Calculated properties

r2SCAN run on NaCuHfS3 (sodium copper hafnium sulfide) (No. 63) finished: heat of formation = -1.4 eV atom⁻¹
r2SCAN+U run on Mn2Sc2SiF6 (No. 227) finished: heat of formation = -2.8 eV atom⁻¹
r2SCAN+rVV10 run on AcAs (actinium arsenide) (No. 221) finished: heat of formation = -1.4 eV atom⁻¹
r2SCAN run on CaPbSb2O8 (Imm2) finished: heat of formation = -1.7 eV atom⁻¹
r2SCAN run on Sc3ZrN (P21/m) finished: heat of formation = -0.8 eV atom⁻¹
r2SCAN run on Zr4V3CrAs4 (P21/m) finished: heat of formation = -0.9 eV atom⁻¹
r2SCAN run on Ba3Ni3As4 (barium nickel arsenide) (No. 5) finished: heat of formation = -0.9 eV atom⁻¹
r2SCAN run on Mg-Au-Al compound Mg3Au2Al5 (No. 12) finished: heat of formation = -0.3 eV atom⁻¹
r2SCAN+U run on RbCoO2 (P-1) finished: heat of formation = -1.4 eV atom⁻¹
HSE06 run on LaCo2AlO5 (lanthanum cobalt aluminum oxide) (No. 4) finished: heat of formation = -2.5 eV atom⁻¹
r2SCAN+rVV10 run on MgPd5P4 (magnesium palladium phosphide) (No. 58) finished: heat of formation = -0.5 eV atom⁻¹
r2SCAN run on Zr3PtB3 (zirconium platinum boride) (No. 166) finished: heat of formation = -0.7 eV atom⁻¹
r2SCAN run on Ni2Sb2Te5 (No. 143) finished: heat of formation = -0.2 eV atom⁻¹
r2SCAN+U run on MnCrOF2 (No. 2) finished: heat of formation = -2.4 eV atom⁻¹
r2SCAN+U run on Cu4MnFe3In8O20 (Pmm2) finished: heat of formation = -1.7 eV atom⁻¹
r2SCAN run on Hf3TaSb4 (hafnium tantalum antimonide) (No. 146) finished: heat of formation = -0.5 eV atom⁻¹
r2SCAN+rVV10 run on Mn2Au2Te (manganese gold telluride) (No. 11) finished: heat of formation = -0.3 eV atom⁻¹
r2SCAN run on Nb2MnPd (I4/mmm) finished: heat of formation = 0.1 eV atom⁻¹
r2SCAN run on Ag2Zn2SiO5 (No. 14) finished: heat of formation = -1.6 eV atom⁻¹
r2SCAN run on Ba2SiSb6 (No. 15) finished: heat of formation = -0.6 eV atom⁻¹
r2SCAN+rVV10 run on cinnabar-type mercury selenide finished: heat of formation = -0.3 eV atom⁻¹ [experiment: HgSe (F-43m): formation enthalpy -59.5 kJ/mol (298 K)]
r2SCAN+rVV10 run on Sn3S5 (C2/m) finished: heat of formation = -0.5 eV atom⁻¹
r2SCAN run on Sr-V-In compound SrV3In5 (No. 129) finished: heat of formation = -0.1 eV atom⁻¹
r2SCAN+rVV10 run on MgIrAs2Se6 (No. 4) finished: heat of formation = -0.4 eV atom⁻¹